Simulation summary

BLYP+D3(BJ) gives Cs4CdAs2 (space group R-3m) a theoretical smallest direct gap of 1.004 eV.
HSE06+D3(BJ) gives CN6O (space group Pnma) (under biaxial strain of +0.75% in the (001) plane) a theoretical smallest direct gap of 4.903 eV.
DD-r²SCANH predicts that Sr2ZnO3 (space group P-3m1) has a theoretical smallest direct gap of 5.033 eV.
HSE06 gives LaSO (space group Cmce) (strained +3.6% in shear between [100] and [001]) a theoretical smallest direct gap of 3.133 eV, an E_strain of 2.401 meV/atom and a τ of 1.094 GPa.
PBEsol gives Mg6SSe2Te3 (space group Pm) a theoretical smallest direct gap of 1.895 eV.
SOGGA11-X gives Cs2RbIrO6 (space group Fm-3m) a theoretical smallest direct gap of 3.239 eV.
HSE12 gives ilmenite-type zinc metasilicate (under biaxial strain of +2% in the (10-10) plane) a theoretical smallest direct gap of 6.294 eV.
r2SCAN predicts that SrMg2Sb2O8 (space group R-3) (+2.25% biaxial strain in the (0001) plane, other dimensions held) has a theoretical smallest direct gap of 2.533 eV.